Calculated properties

formula & space group & method & remark & magnetization M [μB per atom] \\
\hline
La$_{2}$Li$_{2}$Ge$_{3}$ & Cmcm, no. 63 & r²SCAN & - & 0.00 \\
FeMnCuK$_{2}$S$_{4}$ & P4$_{2}$22, no. 93 & r²SCAN & - & 0.00 \\
MnRhO3 & C2 & r2SCAN+U & the magnetic order is undecided & 0.80 \\
Ca$_{4}$P$_{2}$O & I4/mmm, no. 139 & r2SCAN+rVV10 & - & 0.00 \\